Simulation summary

PBEsol run on Au₂ZnGa₂ (P6₃/mmc), Ag_Au, 1 out of 12 finished: density of states within about 0.4 eV of the Fermi level = 0.356 states/eV per atom
TASK run on HfV₆P₄ (P6̄m2) finished: density of states within about 0.4 eV of the Fermi level = 0.754 states/eV per atom
BEEF-vdW run on TiIrCoAl (F4̄3m), Pt_Ir, 1 out of 8 finished: density of states within about 0.4 eV of the Fermi level = 0.479 states/eV per atom, net spin moment of the cell = 8.994 μB, largest spin moment on one atom = 1.067 μB
LDA run on Np₃Se₄ (I4̄3d), neutral V_Np, 28 atoms per supercell finished: density of states within about 0.4 eV of the Fermi level = 2.537 states/eV per atom, spin polarisation near the Fermi level = 96.96 %, net spin moment of the cell = 45 μB, largest spin moment on one atom = 3.675 μB
rVV10 run on Hf₃V₂Se₉Te (P3m1), Ga_V (next to 6 Se), 1 out of 6 finished: density of states within about 0.4 eV of the Fermi level = 0.355 states/eV per atom, spin polarisation near the Fermi level = 60.48 %, net spin moment of the cell = 4.429 μB, largest spin moment on one atom = 1.313 μB
HISS run on La₂ScZrAs₄ (P2/m), neutral La_Sc, 32 atoms per supercell finished: density of states within about 0.4 eV of the Fermi level = 0.220 states/eV per atom
r2SCAN-L run on V₃W (P4/mmm), Mo_W, 1 out of 8 finished: density of states within about 0.4 eV of the Fermi level = 1.362 states/eV per atom
r2SCAN run on La₃Cu (P4/mmm), Y_La (12-fold site), 1 out of 24 finished: density of states within about 0.4 eV of the Fermi level = 1.338 states/eV per atom
r2SCAN+SOC run on Sr₂Pd (I4/mmm), Pt_Pd, 1 out of 9 finished: density of states within about 0.4 eV of the Fermi level = 0.588 states/eV per atom
HSE06 run on CoNi₂Al₄ (R3̄m), Au_Ni, 1 out of 8 finished: density of states within about 0.4 eV of the Fermi level = 0.190 states/eV per atom
r2SCAN run on La₆SiP₂Se₃ (C2/m), neutral Si_Se (site 1 of 2), 36 atoms per supercell finished: density of states within about 0.4 eV of the Fermi level = 0.298 states/eV per atom
r2SCAN+SOC run on Ti₆Pt₇Al₁₆ (Fm3̄m), Pb_Al (13-fold site), 1 out of 16 finished: density of states within about 0.4 eV of the Fermi level = 0.297 states/eV per atom
r2SCAN+rVV10 run on HfPt₃Pd₄ (C2/m), Ti_Hf, 1 out of 4 finished: density of states within about 0.4 eV of the Fermi level = 0.790 states/eV per atom
TASK run on SrCa2Mg9 (R-3m), Sc substituting for Ca, 1 in 8 finished: density of states within about 0.4 eV of the Fermi level = 0.489 states/eV per atom
PBEsol run on GeSi₁₂C (R3m), In_Ge, 1 out of 4 finished: density of states within about 0.4 eV of the Fermi level = 0.099 states/eV per atom
r2SCAN run on MnFe₃B₄ (Pmm2) finished: density of states within about 0.4 eV of the Fermi level = 0.420 states/eV per atom, spin polarisation near the Fermi level = -32.57 %, largest spin moment on one atom = 2.499 μB